Calculated properties

## reaction Ni(dmap)* + H* → Ni* + Hdmap* on Al/Ni-terminated NiAl(110), Hdmap: 1-dimethylamino-2-propanol, dmap: 1-dimethylamino-2-propoxide
rev-vdW-DF2 results
d_TS(Ni-O), breaking bond: 2.47 Å
TS O···H distance (bond formation): 1.30 Å
abs(ν_imag) at the TS, rigid slab: 1142 cm⁻¹
q_Bader(ads) at the TS: -1.15 e
zero-point energy contribution to the forward activation barrier: -0.07 eV

## surface reaction BBB_ads → B2_ads + B_ads on single-crystal Ru(0001)
harmonic transition-state theory on rev-vdW-DF2 results
remark: this method missed its lab check on barriers
log₁₀ of the forward rate constant k_f (s⁻¹) at 200 °C: 4.5
log₁₀ of the forward rate constant k_f (s⁻¹) at 300 °C: 6.1
log₁₀ of the forward rate constant k_f (s⁻¹) at 400 °C: 7.1
log10 of the backward rate constant in site⁻¹ s⁻¹ at 300 °C and unit coverages: 9.2